Within PBEsol, a (110)-oriented NiScMg surface (space group P4/mmm) (film thickness 6.7 Å) is found to have a surface energy per unit area of 1.26 J m⁻².